According to DFT-PBEsol, Ni6CuAgGa4 [I4/mmm] (+3% biaxial strain in the (100) plane) has a near-Fermi-level density of states (DOS, window half-width ≈ 0.4 eV) of 0.518 states/eV per atom, an E_strain of 17.11 meV/atom and an avg. in-plane stress (+ = tension) of 7.054 GPa.